DFT results

wurtzite gallium mononitride, nitrogen–gallium divacancy (V_N–V_Ga), charge +3, spin 3/2, about Cs symmetry, nucleus: Ga with 4 N at 1.93 to 1.94 Å, 1.93 Å from the atom with the most spin by PBEsol on HSE06 geometries (remark: a state with opposed spins is lower; the ground state is unsure; the isotropic part lacks core polarization) → Fermi contact term for ⁶⁹Ga -31.9 MHz, ⁶⁹Ga anisotropic hyperfine parameter b (A∥ = a + 2b) -0.61 MHz